crystal  symmetry  case  method  remark  result
Si(100)-(2×1), with one H on each dimer atom  -  band of the C-H stretch of CH2 bonded to C and N (the higher in wavenumber of 2 such; one mode per cell) at the reacting site after the step Si-H* + Hf(NEtMe)4 → Si-NEtMe* + HfH(NEtMe)3, 1.2 nm² cell  GGA-PBEsol  the product may have lower forms  ν̃_harm 2917 cm^-1
Q³ α-cristobalite SiO₂(101) surface (4.9 SiOH nm⁻²)  -  band of the O-H stretch of hydrogen-bonded OH bonded to Si (one mode per cell) at the reacting site after the step Hf-O-H* + HfCl4 → Hf-O-HfCl3* + HCl (earlier: HfCl4 binds at O-H and loses Cl as HCl, then H2O replaces the grafted group's Cl with OH, releasing HCl (three times)), slab model with a cell area of 1.6 nm²  r2SCAN+rVV10  such values missed their lab check in r2SCAN+rVV10; the product may have lower forms  ν̃_harm 3550 cm^-1; ν̃_harm with H replaced by ²H 2589 cm^-1
beta-silicon nitride  P6₃/m  Ti(Si)–Si(N) complex, charge +3, Cs symmetry, local vibrational mode: the 2nd highest of 4, mostly of atoms other than the defect's Si, in a phonon gap  r²SCAN  its lab check passed, but had no case like this  ν_harm 827 cm^-1; ω_harm (defect ²⁸Si → ³⁰Si) 826 cm^-1